Calculated properties

formula  case  theory  remark  infrared intensity (per cell, field normal to the surface) [km/mol]
α-cristobalite SiO<sub>2</sub>(101) surface with 4.9 single silanol groups per nm²  band of the twist of CH2 bonded to C and O (the lower in wavenumber of 2 such; one mode per cell) at the reacting site after the step O-HfCl3* + glycol → O-HfCl2(OCH2CH2OH)* + HCl (earlier: HfCl4 binds at O-H and loses Cl as HCl), 1.6 nm² cell  rev-vdW-DF2  not checked against measurements; the product may have lower forms  0.1